Within r2SCANh, NaBO2 (I-42d) is found to have a computed direct gap Eg^dir of 8.26 eV, a density ρ of 3.26 g/cm^3 and a formation energy ΔEcp relative to the most competing phases of 70 meV/atom. Experiment gives NaBO2 (R-3c) a density of 2.46 g/cm³ (298 K).
Within hybrid DFT (HSE06), ordered Rb0.5Li0.5C (P4/nmm) is found to have a computed direct gap Eg^dir of 5.47 eV.
Within hybrid DFT (HSE06), CdGeP2 chalcopyrite is found to have a computed direct gap Eg^dir of 1.67 eV. In the lab, it shows a band gap of 1.8 eV (chalcopyrite, 298 K).
Within r2SCAN+U, Mn2AlO2F3 (Pc) is found to have a computed direct gap Eg^dir of 2.70 eV.
NiInGaO4 (C2/c) was studied in r2SCAN+U, where its computed direct gap Eg^dir equals 2.04 eV.
V2W2O9 (R-3c) was studied in hybrid DFT (HSE06), where its computed direct gap Eg^dir equals 1.90 eV, its density ρ equals 7.30 g/cm^3 and its formation energy ΔEcp relative to the most competing phases equals 69 meV/atom.
AuSbTeSe (P3m1) was studied in r2SCAN+rVV10, where its computed direct gap Eg^dir equals 0.20 eV.
Within r2SCAN+U, CrVO4-type TiPO4 (Cmcm) is found to have a computed direct gap Eg^dir of 2.25 eV.
CF4 phase II was studied in hybrid DFT (HSE06), where its computed direct gap Eg^dir equals 11.86 eV.
Within DFT (r2SCAN), Er8Lu4C9 (I-42d) (nonmagnetic calculation) (remark: 4f levels left out) is found to have a computed direct gap Eg^dir of 0.77 eV.
Lu2NiO4 (Pnma) was studied in r2SCAN+U, where its computed direct gap Eg^dir equals 3.64 eV.
Within r2SCAN+U, BaMgVF6 (P-31m) is found to have a computed direct gap Eg^dir of 2.52 eV.
SnSiO4 (P-421m) was studied in r2SCAN+rVV10, where its computed direct gap Eg^dir equals 2.94 eV.
Within hybrid DFT (HSE06), SrCa2C3O (Pnma) is found to have a computed direct gap Eg^dir of 1.61 eV.
Within r2SCAN+U, Ti2VO6 (P42/mnm) is found to have a computed direct gap Eg^dir of 1.34 eV.
Fe2ScSbS5 (C2/m) was studied in r2SCAN+rVV10, where its computed direct gap Eg^dir equals 0.47 eV.
Within hybrid DFT (HSE06), ordered Hg0.75Cd0.25O (R-3m) is found to have a computed direct gap Eg^dir of 0.90 eV.
Within hybrid DFT (HSE06), O-form P2O5 is found to have a computed direct gap Eg^dir of 7.63 eV.
BaPrZnSbO6 (Pc) was studied in hybrid DFT (HSE06) (remark: 4f levels left out), where its computed direct gap Eg^dir equals 4.01 eV and its computed fundamental gap including spin–orbit effects equals 4.00 eV.
CoScVS4 (I-42d) was studied in r2SCAN+rVV10, where its computed direct gap Eg^dir equals 0.27 eV.
Lu2MgTaO5N (P21) was studied in r2SCANh, where its computed direct gap Eg^dir equals 4.69 eV, its computed fundamental gap including spin–orbit effects equals 4.55 eV, its density ρ equals 9.36 g/cm^3 and its formation energy ΔEcp relative to the most competing phases equals 65 meV/atom.
Within hybrid DFT (HSE06), LaYSc2O6 (Pmc21) is found to have a computed direct gap Eg^dir of 6.05 eV.
KGeH3 (Pnma) was studied in r2SCANh, where its computed direct gap Eg^dir equals 3.45 eV, its density ρ equals 2.30 g/cm^3 and its formation energy ΔEcp relative to the most competing phases equals -32 meV/atom.
Within hybrid DFT (HSE06), YOsO4 (P2/c) is found to have a computed direct gap Eg^dir of 2.60 eV.
Within r2SCAN+rVV10, RuSiO5 (C2/m) is found to have a computed direct gap Eg^dir of 1.24 eV.
Within HSE06+D3, MgGeO2(OH)2 (Pm) is found to have a computed direct gap Eg^dir of 5.68 eV, a density ρ of 4.41 g/cm^3 and a formation energy ΔEcp relative to the most competing phases of 34 meV/atom.
Within hybrid DFT (HSE06), Li4OCl2 (I4/mmm) is found to have a computed direct gap Eg^dir of 7.11 eV.
Within hybrid DFT (HSE06), BaMnO3 (P-6m2) is found to have a computed direct gap Eg^dir of 3.53 eV and a computed fundamental gap including spin–orbit effects of 3.53 eV.
Ba2In2SnN4 (R-3m) was studied in DFT (r2SCAN), where its computed direct gap Eg^dir equals 0.89 eV.
Within hybrid DFT (HSE06), GaVO3 (P63/mmc) is found to have a computed direct gap Eg^dir of 2.89 eV and a density ρ of 5.42 g/cm^3.
Within hybrid DFT (HSE06), B1 LiF is found to have a computed direct gap Eg^dir of 11.79 eV. Measurements on it find a band gap of 14.2 eV (bulk).
V10Si3O16 (R-3m) was studied in r2SCAN+U, where its computed direct gap Eg^dir equals 2.03 eV.